{"formula": "Tl2GeS3", "sg": "P-1", "case": "temperature: 600, carriers: holes, doping: 19", "xc": "r2SCAN's bands with HSE06's correction to the gap (with spin-orbit coupling)", "theoretical band gap with spin-orbit coupling [eV]": 2.53, "measured": "Tl2GeS3 (P-1): band gap 2.3 eV"}
{"formula": "rhombohedral Sr5Cr5O14", "sg": "R-3m, No. 166", "xc": "r2SCAN+U", "largest atomic moment [μB]": 2.30, "magnetisation [T]": 0.00, "size of the spin polarisation at Fermi level [%]": 99, "lead of parallel spins over the best other order [meV per magnetic atom]": -68}
{"formula": "tetragonal Th2NiC2", "sg": "I4/mmm, No. 139", "xc": "r2SCAN+rVV10", "formation energy [eV per atom]": -0.47}
{"formula": "Li5TaO5", "sg": "C2/m", "xc": "r2SCANh", "volume [Å³ per atom]": 9.6}
{"formula": "monoclinic Rb2TeO3", "sg": "C2/m, No. 12", "xc": "hybrid DFT (HSE06)", "theoretical least direct gap [eV]": 4.93}
{"formula": "hexagonal PrFeCo4", "sg": "P-6m2, No. 187", "xc": "DFT (r2SCAN)", "width of the hyperbolic range of photon energy [eV]": 0.00, "chroma C*": 1, "lightness L*": 82, "redness a*": -1, "yellowness b*": 1, "least plasma energy over polarisations [eV]": 3.32}
{"formula": "tetragonal ZnBeTe2", "sg": "P-4m2, No. 115", "xc": "hybrid DFT (HSE06)", "lattice thermal conductivity along a at 300 K by the Boltzmann equation in HSE06 [W/(m K)]": 21.64, "lattice thermal conductivity along b at 300 K by the Boltzmann equation in HSE06 [W/(m K)]": 21.64, "lattice thermal conductivity along c at 300 K by the Boltzmann equation in HSE06 [W/(m K)]": 18.03, "free path beyond which half of the heat is carried at 300 K by the Boltzmann equation in HSE06 [nm]": 114.5, "mean lattice thermal conductivity with one isotope of each element at 300 K by the Boltzmann equation in HSE06 [W/(m K)]": 22.40, "share of the heat-carrying phonons' scattering that is by four-phonon collisions at 300 K by the Boltzmann equation in HSE06 [%]": 11.0}
{"formula": "Pt13Ag3", "sg": "P-6m2", "xc": "DFT (r2SCAN)", "bulk modulus [GPa]": 232}
{"formula": "orthorhombic Zr3O3N2", "sg": "Cmcm, No. 63", "case": "(110) surface plane", "xc": "r2SCAN+rVV10", "ionization potential [eV]": 5.07}
{"formula": "monoclinic Cd3(AsO4)2", "sg": "P21/c, No. 14", "xc": "r2SCAN+rVV10", "density [g/cm³]": 5.71, "energy above competing phases [meV/atom]": -14, "cohesive energy [eV/atom]": 4.00}
{"formula": "monoclinic Ga2Te3", "sg": "Cc, No. 9", "xc": "Boltzmann equation in r2SCAN+rVV10", "share of the lattice thermal conductivity that is tunnelling between modes at 300 K by the Boltzmann equation in r2SCAN [%]": 1.86, "ratio of the best direction's lattice thermal conductivity to the worst's at 300 K by the Boltzmann equation in r2SCAN": 1.44, "lattice thermal conductivity in its worst direction at 300 K by the Boltzmann equation in r2SCAN [W/(m K)]": 2.60, "mean width of the phonons, as a share of their frequency, at 300 K by the Boltzmann equation in r2SCAN [%]": 1.07, "mean lattice thermal conductivity in r2SCAN with dispersion forces at 300 K [W/(m K)]": 3.24, "measured": "Ga2Te3 (sphalerite, F-43m): thermal conductivity 1.4 W/(m K) (approximate)"}
{"formula": "hexagonal Nb4AlC2", "sg": "P63/mmc, No. 194", "xc": "DFT (r2SCAN)", "formation energy [eV per atom]": -0.60}
{"formula": "orthorhombic Zn3SeS2", "sg": "Imm2, No. 44", "xc": "DFT (r2SCAN)", "formation energy [eV per atom]": -0.93}
{"formula": "CsHf2Te6", "sg": "Immm", "xc": "r2SCAN+rVV10", "shear modulus [GPa]": 21, "Young's modulus [GPa]": 53}
{"formula": "tetragonal Co4Zn", "sg": "I4/m, No. 87", "case": "(231) surface plane", "xc": "DFT (r2SCAN)", "surface energy [J/m²]": 2.17}
{"formula": "trigonal Hf2TaMn3", "sg": "P-3m1, No. 164", "case": "(0001) surface plane, treated as non-magnetic", "xc": "DFT (PBEsol)", "work function [eV]": 3.73}
{"formula": "tetragonal Zr2Zn", "sg": "I4/mmm, No. 139", "case": "(001) surface plane", "xc": "DFT (r2SCAN)", "work function [eV]": 4.04}
{"formula": "MnP-type IrSi", "sg": "Pnma, No. 62", "xc": "DFT (r2SCAN)", "formation energy [eV per atom]": -0.73, "measured": "formation enthalpy -134 kJ/mol (298 K)"}
{"formula": "tetragonal CuHg2AlS4", "sg": "I-4, No. 82", "xc": "r2SCAN+rVV10", "density [g/cm³]": 5.98, "energy above competing phases [meV/atom]": 18, "cohesive energy [eV/atom]": 3.30}
{"formula": "tetragonal Ga2SiTe", "sg": "I-42d, No. 122", "xc": "at 0 K, r2SCAN", "largest clamped Pockels coefficient r [pm/V]": 4.46, "clamped n³r over the permittivity along the field in the best direction [pm/V]": 13.10, "largest clamped n³r [pm/V]": 192.2}
{"formula": "PbSe2", "sg": "R-3m", "xc": "hybrid DFT (HSE06)", "theoretical band gap [eV]": 0.00}
{"formula": "rhombohedral Pt3S2", "sg": "R32, No. 155", "xc": "DFT (r2SCAN)", "spin polarisation of the current, negative for the minority spin [%]": 0.00}
{"formula": "tetragonal BaPd2SnAs", "sg": "P4/nmm, No. 129", "xc": "DFT (r2SCAN)", "density [g/cm³]": 8.02, "energy above competing phases [meV/atom]": 43, "cohesive energy [eV/atom]": 4.06, "states at Fermi level [per eV per atom]": 0.51}
{"formula": "HfRh3B", "sg": "Pm-3m", "case": "(210) surface", "xc": "DFT (r2SCAN)", "surface energy [J/m²]": 2.39}